DFT results

At the transition-state theory on optB88-vdW//r²SCAN+rVV10 level, the reaction N-H* + Hf(MeCp)2Me(OMe) → N-Hf(MeCp)2(OMe)* + CH4 (Hf(MeCp)2Me(OMe) = methoxo(methyl)bis(methylcyclopentadienyl)hafnium) on (101) surface of α-cristobalite SiO₂ at a coverage of 4.9 NH₂ nm⁻² (1.63 nm² surface unit cell, gas-phase pressure of 10 Pa) (remark: r2SCAN+rVV10 missed its lab check on sticking probabilities; the slab has a lower form; the surface is metastable, as it has a lower form; with estimated vibrations) shows a log10 of the first-order rate constant for reaction of the adsorbed species, in s⁻¹, at 250 °C of -2.2.
According to transition-state theory on optB88-vdW//r²SCAN+rVV10, the reaction AlMe2(OiPr) → AlC4H10O* + CH3* (AlMe2(OiPr) = isopropoxodimethylaluminium) at a full inhibitor layer of aniline (bound by aniline → C6H6N* + ½ H2; 2.7 per nm²) on bare W(110) (1.48 nm² cell, gas at 10 Pa) (remark: not checked against measurements; an unconfirmed saddle; the inhibitors move aside, over an unknown barrier; the top may be a constrained point on the way into the layer; with estimated vibrations) has a log10 of the first-order rate constant for reaction of the adsorbed species, in s⁻¹, at 250 °C of 0.0.
At the transition-state theory on HSE06-D3(BJ)//r²SCAN+rVV10 level, the reaction [C2H3O2]* + HfCp(OMe)3 → OMe* + [C2H3O2]Hf(C5H5)(OMe)2* (HfCp(OMe)3 = (cyclopentadienyl)trimethoxohafnium) at a full inhibitor layer of acetic acid (bound by AcOH + OH* → C2H3O2* + H2O; 6.7 per nm²), less one molecule per cell, on amorphous HfO₂ with 6.7×10¹⁴ OH/cm² (1.19 nm² surface unit cell, gas-phase pressure of 10 Pa) (remark: not checked against measurements; a higher saddle may lie on the way; an unconfirmed saddle; one patch of a glass that a learned potential made; with estimated vibrations) shows a log10 of the first-order rate constant for reaction of the adsorbed species, in s⁻¹, at 250 °C of -5.4.
According to transition-state theory on optB88-vdW//r²SCAN+rVV10, the reaction CoCp(CO)2 → Co(C5H5)(CO)* + CO* (CoCp(CO)2 = dicarbonyl(cyclopentadienyl)cobalt) at a full inhibitor layer of aniline (bound by aniline → C6H6N* + ½ H2; 5.4 per nm²), less one molecule per cell, on clean Cu(111) (1.48 nm² surface unit cell, gas-phase pressure of 10 Pa) (remark: not checked against measurements; from a constrained structure, not a true saddle; the top may be a constrained point on the way into the layer; with estimated vibrations) has a log10 of the first-order rate constant for reaction of the adsorbed species, in s⁻¹, at 250 °C of -13.2.